formula  space group  case  theory  remark  a$_{iso}$(²⁷Al) [MHz]  ²⁷Al dipolar hyperfine coupling b (A$_∥$ = a$_{iso}$ + 2b) [MHz]
wurtzite aluminum nitride  P6$_3$mc  point defect Cr$_{Al}$, charge 0, spin 3/2, about Cs symmetry, nucleus: Al with 4 N at 1.89 to 1.90 Å, 3.13 Å from the atom with the most spin  HSE06  the isotropic part lacks core polarization  4.04  0.69